Calculations on the 7-cation-layer free-standing (0001) slab of hexagonal wurtzite GaN (P63mc) (2×2 cell, 3 OH⁻ on the positive face and 3 H⁺ on the negative face, 1 In substituting Ga per 35 Å² cell, dopants in the outermost cation layer of the negative face) with one-shot HSE06 on r²SCAN+rVV10 orbitals and geometries (remark: the same calculation in r2SCAN+rVV10 missed its lab check) yield a ΔE_seg(In) relative to the middle of the film, < 0 if favorable of 0.007 eV per In.